Y3LuB4 (Cm); r²SCAN; density of states within about 0.4 eV of the Fermi level: 0.592 states/eV per atom
MoW2B6 (R-3m); GGA-PBEsol; density of states within about 0.4 eV of the Fermi level: 0.435 states/eV per atom
Au2 Cu1 Nb3 Zn6 (No. 65), uniaxially strained by -3.6% along [010], zero transverse strain; GGA-PBEsol; density of states within about 0.4 eV of the Fermi level: 0.401 states/eV per atom; uniaxial stress, positive in tension: -7.809 GPa
Al1 Co2 Ni1 (No. 123); DFT-LDA; density of states within about 0.4 eV of the Fermi level: 1.110 states/eV per atom; spin polarisation near the Fermi level: -71.06 %; largest spin moment on one atom: 1.423 μB
ordered Sn0.5Si2.5As4 (No. 6); GGA-PBEsol; density of states within about 0.4 eV of the Fermi level: 0.222 states/eV per atom
SbP (P-3m1); DFT-LDA (remark: doubtful: it relaxed to a cell whose proportions differ from the given one's by over 8%); density of states within about 0.4 eV of the Fermi level: 0.210 states/eV per atom
La3 O2 Pb1 (No. 69); DFT-LDA; density of states within about 0.4 eV of the Fermi level: 0.481 states/eV per atom
Ir5 Ta1 (No. 10); OFR2; density of states within about 0.4 eV of the Fermi level: 0.676 states/eV per atom